{"compound": "Na2LiTlI4", "space_group": "Cmmm", "method": "PET-MAD-S 1.6+D3(BJ) (machine-learned potential)", "bulk modulus [GPa]": 19}
{"compound": "Ta3Mo2Co", "space_group": "#123", "method": "HSE06", "bulk modulus [GPa]": 239}
{"compound": "KLiMg2Bi2", "space_group": "#99", "method": "PET-OMat-S (machine-learned potential)", "bulk modulus [GPa]": 15}
{"compound": "Ca4YScS6", "space_group": "#12", "method": "PBEsol", "bulk modulus [GPa]": 74}
{"compound": "GaPSSe3", "space_group": "#1", "method": "PBEsol", "bulk modulus [GPa]": 22}
{"compound": "KSrBi", "space_group": "#216", "method": "vdW-DF2", "bulk modulus [GPa]": 18}
{"compound": "Ca2AuP", "space_group": "Fm-3m", "method": "PBEsol", "bulk modulus [GPa]": 61}
{"compound": "CaFe2Al3", "space_group": "#123", "method": "SevenNet-0 (machine-learned potential)", "bulk modulus [GPa]": 92}